[MACE-MPA-0 (machine-learned potential)] Gd2CuPtAl8Ge4 [C2/m]: volume = 19.5 Å³ per atom
[PBEsol+SOC] CoNi2, (0001) film, about 12 Å thick ({111} on the underlying cubic axes), with Pt for the outermost Ni: work function = 5.32 eV
[r2SCAN+SOC] SrMg9Y2 [#166], neutral strontium monovacancy (V_Sr), 48-atom supercell: density of states within about 0.4 eV of the Fermi level = 0.773 states/eV per atom
[GAM] BaMgPt2Zn [#119], substitutional iridium impurity at the platinum site (Ir_Pt), 1/10 substitution: density of states within about 0.4 eV of the Fermi level = 0.364 states/eV per atom
[BLYP] Ba2ScP2 [C2/c]: density of states within about 0.4 eV of the Fermi level = 0.630 states/eV per atom
[HLE16] Al2B5N7 [#8], neutral boron monovacancy (V_B) (site 1 of 3), 42-atom supercell: net spin moment of the cell = 3.001 μB, largest spin moment on one atom = 0.858 μB
[r2SCAN] Hg2Zn4S5Se [#156], substitutional gallium impurity at the mercury site (Ga_Hg) (site 1 of 2), 1/6 substitution (remark: doubtful): substitution energy = -0.39 eV
[r2SCAN-L] Cs2RbAsF6 [Fm-3m], (110) surface, 10.0 Å film (remark: doubtful: it includes the strain energy of another functional's geometry): surface energy = 0.31 J/m²
[r2SCAN] InBiS, Se substituting for S in a sheet, 1 in 12: substitution energy = 0.06 eV
[WC] (100) Nb3MoCN2 surface [#71], t_film = 10.9 Å: work function = 3.21 eV
[r2SCAN] PtAu2Cu4 [I4/mmm]: density of states within about 0.4 eV of the Fermi level = 0.311 states/eV per atom
[r2SCAN] Gd2Si2O7 [#14], neutral oxygen monovacancy (V_O) (site 3 of 4), 44-atom supercell: net spin moment of the cell = 56 μB, largest spin moment on one atom = 6.923 μB
[vdW-DF3-opt2] (001) Ba2SrS3 surface [#71], t_film = 13.2 Å: ionization potential = 4.00 eV
[HSE06] (100) MnFeCoNi surface [#119], t_film = 5.2 Å: calculated band gap = 0.00 eV
[PBEsol] (10-10) UPdGa surface [#189], t_film = 5.9 Å: mean distance to the nearest neighbour = 2.677 Å, distance between the film's outermost nuclei = 4.445 Å, shortest distance between two atoms = 2.569 Å
[r2SCAN] Lu2Te3 [#148]: formation energy = -1.56 eV per atom
[PET-OMat-S (machine-learned potential)] CoNiIn6 [#31]: transverse speed of sound in a polycrystal = 1.818 km/s, elastic Debye temperature = 218.1 K
[r2SCAN] Cd3Tl2Sb3 [P-1], Pb substituting for Sb (next to 3 Cd and 1 Sb), 1 in 12 (remark: doubtful: it includes the strain energy of another functional's geometry): substitution energy = 0.71 eV
[r2SCAN] (110) V2Rh3 surface [#71], t_film = 8.6 Å: work function = 4.78 eV
[HSE06] Ti3Ni, (001)-oriented film, approx. thickness 8 Å, Cu instead of the outermost Ni: work function = 3.90 eV
[PBEsol] AuCu2Zn [Pmmm], (110) surface, 13.1 Å film: surface energy = 1.23 J/m²
[r2SCAN+rVV10+SOC] NiCu6Al [#123]: density of states within about 0.4 eV of the Fermi level = 0.366 states/eV per atom
[HSE06] Bi2Sb2S3Te3, neutral sulfur monovacancy (V_S) (next to 1 Bi and 2 Sb) in a sheet, 20-atom supercell: calculated gap between filled and empty levels = 0.580 eV
[PBEsol] ZrV3Mo2N6 [P3m1]: density of states within about 0.4 eV of the Fermi level = 0.498 states/eV per atom, shear modulus (Hill average) = 219.0 GPa, Young's modulus (Hill average) = 538.9 GPa, elastic constant C11 = 552.5 GPa, elastic constant C12 = 175.1 GPa, elastic constant C13 = 209.2 GPa